Calculated properties

Task: estimate the DFT (r2SCAN) result for Sr₂La₂O₅(110) surface (space group C2/c).
Answer: specific surface energy 0.96 J m⁻²

Q: What does DFT (r2SCAN) give for Ti₄O₅(001) surface (space group I4/m)?
A: The specific surface energy is 1.10 J m⁻².

Task: estimate the r²SCAN+rVV10 result for Ge₂WO₅ (space group P2₁/c).
Answer: magnetic moment per atom 0.00 Bohr magnetons per atom

Q: What does DFT (r2SCAN) give for calcium ferrite (CaFe₂O₄)?
A: The V/N is 10.6 A^3/atom.